{"formula": "spinel Cr₂CdS₄", "xc": "classical Monte Carlo in a field (on HSE06's couplings and r²SCAN's moments)", "maximum magnetocaloric entropy change per unit volume at 5 T [mJ/(cm³ K)]": 26, "peak magnitude of ΔS_M for μ₀ΔH = 5 T [J/(kg K)]": 6.2}
{"formula": "pyrochlore Lu2V2O7", "sg": "Fd-3m", "xc": "classical Monte Carlo in a field (on HSE06's couplings and r²SCAN+U's moments)", "maximum magnetocaloric entropy change per unit volume at 5 T [mJ/(cm³ K)]": 35.7, "peak magnitude of ΔS_M for μ₀ΔH = 5 T [J/(kg K)]": 4.6}